Computed values

Crystal, Space group, System, Theory, Remark, Result, measured
Ruddlesden-Popper Ba2ZrO4 (001), -, 20.2 Å film, GGA-PBEsol, -, computed smallest direct gap 3.085 eV, -
B31 nickel monosilicide (100), -, 7.7 Å film, GGA-PBEsol, -, work function 4.90 eV, NiSi (Pnma): work function = 4.84 eV (approximate value)
Li8Se3SO16, "P1, #1", -, GGA-PBE, -, electron effective mass 0.84 m_e, -
RbCu4S3, "P4/mmm, #123", "neutral Cu self-interstitial, 32-atom cell", LDA, doubtful, density of states within about 0.4 eV of the Fermi level 0.355 states/eV per atom, -
TiVSi4, "F222, #22", -, PET-OMat-S (machine-learned potential), -, volume 13.5 Å³/atom, -
CuZn (11-20), "R-3m, #166", 6.6 Å film, GGA-PBE, -, density of states within about 0.2 eV of the Fermi level 0.378 states/eV per atom, -
Nb2HfO6, "P42/mnm, #136", "neutral vacant Hf site, 36-atom cell", WC, -, net spin moment of the cell 0.062 μB; largest spin moment on one atom 0.012 μB, -
Nb2TaCN2 (110), "I4mm, #107", 8.8 Å film, LDA, -, density of states within about 0.2 eV of the Fermi level 0.410 states/eV per atom, -
ordered GaAs0.8Sb0.2 (11-20), "R3m, #160", 6.2 Å film, GGA-PBE, -, electron affinity 4.61 eV, -
monoclinic gallium(III) sulfide, "Cc, #9", -, PET-OMAD-S (machine-learned potential), -, shear modulus (Hill average) 25.24 GPa; Young's modulus (Hill average) 60.14 GPa; Poisson's ratio (Hill average) 0.191; longitudinal speed of sound in a polycrystal 4.246 km/s; transverse speed of sound in a polycrystal 2.623 km/s; elastic Debye temperature 310.6 K, -
wurtzite aluminum nitride (10-10), -, 13.5 Å film, GGA-PBEsol, -, surface energy 2.31 J/m2, -
Sr2AsH, P4/mmm, "neutral Sr vacancy, 32-atom cell, from the pure elements", GGA-PBEsol, -, formation energy 2.72 eV, -
Si3CGe2, P3m1, "N substituting for C, under +2.25% of biaxial strain in the (0001) plane (on the ordered crystal's own axes), 1 in 4", PET-OMAD-S (machine-learned potential), -, substitution energy -1.79 eV, -
Na4TlF4Br, "C2/m, #12", -, GGA-PBEsol, -, volume 16.5 Å³/atom, -
LaAgCu (11-20), "P-6m2, #187", 4.6 Å film, GGA-PBE, -, surface energy 0.95 J/m2, -
CoCuGaAs (010), "Pmn21, #31", 17.3 Å film, GGA-PBE, -, surface energy 1.48 J/m2, -
Al2Ga4P3As3, "P1, #1", "neutral P-on-Ga antisite (site 2 of 4), 36-atom cell", LDA, -, computed gap between filled and empty levels 0.265 eV, -
wurtzite zinc telluride (10-10), "P63mc, #186", 15.1 Å film, RPBE+D3, -, ionization potential 5.11 eV, ZnTe (F-43m): ionisation energy = 5.79 eV
PaPt3, P63/mmc, "(0001) surface, 5.0 Å film", r2SCAN+SOC, -, work function 4.80 eV, -
hexagonal cesium nickel fluoride, -, "neutral vacant Cs site, 30-atom cell", revPBE, -, net spin moment of the cell 13 μB; largest spin moment on one atom 1.735 μB, -
BaSrZrSnO6, "I4/mmm, #139", -, GGA-PBEsol, -, formation energy -2.83 eV/atom, -
GeSiC (010), "Imm2, #44", 6.9 Å film, GGA-PBEsol, -, computed band gap 0.00 eV, -
rutile-type ruthenium dioxide, -, "neutral O self-interstitial, 24-atom cell, Ru-rich", GGA-PBE, doubtful: it includes the strain energy of another functional's geometry, formation energy 4.97 eV, -
rutile iridium oxide (100), -, 4.5 Å film, BLYP, -, density of states within about 0.2 eV of the Fermi level 1.023 states/eV per atom, -